First-principles data

When the (0001) surface of TaBe3 (space group R-3m) is calculated with DFT (r2SCAN) (remark: on the TaBe2 side of (0001), with the saddle 0.33 eV below the gas), the dissociative adsorption barrier of gas-phase H$_{2}$ (r2SCAN) is 0 eV. We ran DFT (r2SCAN) on the (101) facet of Ca$_{4}$(CN$_{2}$)N$_{2}$ (space group Pnma, orthorhombic) and found that its specific surface energy is 0.8 J/m2. When Ta$_{2}$Pt$_{3}$S$_{8}$ (space group Pbam, orthorhombic) is calculated with r2SCAN+rVV10, the net magnetic moment μ is 0.0 μB/atom. When the (11-21) facet of LaNi$_{3}$Cu$_{2}$ (space group P6/mmm, hexagonal) (NSP calculation) is calculated with DFT (PBEsol), the specific surface energy is 1.8 J/m2. We ran hybrid DFT (HSE06) on CaYF5 (space group C2/c) and found that its computed bandgap is 9.4 eV. When the (111) surface of L12 TiPt3 (space group Pm-3m) is calculated with DFT (r2SCAN), the adsorption energy of intact H$_{2}$O (r²SCAN) is -0.95 eV. We ran r2SCAN+rVV10 on neutral V$_{\mathrm{Se}}$ in CsHg$_{4}$Ga$_{5}$Se$_{12}$ (space group P1, triclinic) (under selenium-rich conditions) and found that its defect formation enthalpy ΔH$_{f}$ is 1.5 eV. When La$_{12}$MgNi$_{6}$ (space group Im-3, cubic) is calculated with DFT (r2SCAN), the net magnetic moment μ is 0.0 μB/atom.